Compound; Space group; Case; Theory; Remark; Result
hydroxylated (101) face of α-cristobalite SiO₂ with 4.9 OH nm⁻² present as single silanols; -; band of the O-H stretch of hydrogen-bonded OH bonded to Si (one mode per cell) at the reacting site before the step O-HfCl(OH)2* + H2O → O-Hf(OH)3* + HCl (earlier: HfCl4 binds at O-H and loses Cl as HCl, then H2O replaces the grafted group's Cl with OH, releasing HCl (twice)), cell area 1.6 nm²; r2SCAN+rVV10; not checked against measurements; IR intensity per cell from the dynamic dipole normal to the surface 180 km/mol
Al(EtCp)(CH3) adsorbed on Al/Ru-terminated RuAl(110); -; -; rev-vdW-DF2; "an adsorbate's ring lies on the surface, and has nearly left its metal; some starts fell apart, so it may be short-lived"; "net Bader charge of the adsorbate 0.08 e; adsorption-induced work function shift Δφ for a surface area of 1.01 nm² per adsorbate -0.67 eV; highest harmonic wavenumber of the adsorbate 3077 cm⁻¹"
OH/H-terminated AlN(101̄0) (one OH on each top-layer Al, one H on each top-layer N); -; Al atom (bonded to 3 C, and to O of the surface) of intact adsorbed AlMe3, θ = 1.08 nm⁻²; PBEsol ΔSCF on r2SCAN+rVV10 geometries; "its lab check passed, but had no case like this; the surface is metastable, as it has a lower form"; aluminum 2p3/2 core-electron binding energy shift (ΔCEBE) from the same level in the substrate -1.34 eV
monoclinic HfO2; P21/c; Ca on Hf's site next to N on O's site, charge +3, at a 3-fold site of O, C1 symmetry, local vibrational mode: the highest of 2; DFT (r2SCAN); the structure may be metastable in r2SCAN; "proportion of the vibrational mode's kinetic energy localised on the nitrogen of the defect 0.67; squared amplitude of the normalised mass-weighted eigenvector on one O atom at a distance of 1.39 Å from the defect N 0.17; squared amplitude of the normalised mass-weighted eigenvector on one O atom at a distance of 1.42 Å from the defect N 0.11; squared amplitude of the normalised mass-weighted eigenvector on one O atom at a distance of 1.46 Å from the defect N 0.04"
an O vacancy in amorphous In-Ga-Sn oxide (In:Ga:Sn = 1:1:1); -; mean over sites; DD-PBE0; "a learned potential made the glass; not checked against measurements; some of its traps are shallow in r2SCAN, and may ionise in a larger cell"; "(+2/0) CTL below the CBM -0.01 eV; depth of the ε(+2/0) transition level below the CBM, after any downhill hop at each charge -0.03 eV; E_C − ε(+2/0), both charge states at one site 0.15 eV"
bare WC(0001), ending in W; -; ordered monolayer of the carboxylic acid C5H10O2 (R-COOH → RCOO* + ½ H2, R = butyl), 4.55 molecules/nm², 1 per cell; BEEF-vdW on rev-vdW-DF2 geometries; not checked against measurements; φ (uncoated substrate) 5.09 eV
NH₂ on an initially clean (100) surface of TiC; -; adsorbed without dissociation, 0.82/nm²; vdW-DF2; -; shortest N(adsorbate)-Ti(surface) bond length 2.21 Å
gaseous RhCp(NCMe); -; name: (acetonitrile)(cyclopentadienyl)rhodium; r2SCAN-D4//ωB97X-D3(BJ); -; singlet-to-triplet electronic energy change 0.46 eV